First-principles data

According to r2SCAN+rVV10, triclinic C₆H₉N₅O₄ (P1̄) has a nearest neighbours (H–N) of 1.02 Å, a nearest neighbours (H–O) of 1.05 Å, a nearest neighbours (C–H) of 1.09 Å, a nearest neighbours (C–O) of 1.22 Å and a nearest neighbours (C–N) of 1.31 Å.

According to r2SCAN+rVV10, orthorhombic Ba₂SiSe₄ (Ama2) has an energy above hull of 56 meV/atom, a cohesive energy of 4.53 eV/atom and a density of 4.66 g/cm³. As measured, Ba2SiSe4 (monoclinic, P21/m) has a density of 4.9 g/cm³ (calculated from X-ray cell).

According to DFT (r2SCAN), Ba3Ir4Ge4 (I-43m) has a states at the Fermi level of 0.57 per eV per atom.

At the DFT (r2SCAN) level, Cs2SrHgF6 (Fm-3m) shows an electron effective mass of 0.71 electron masses.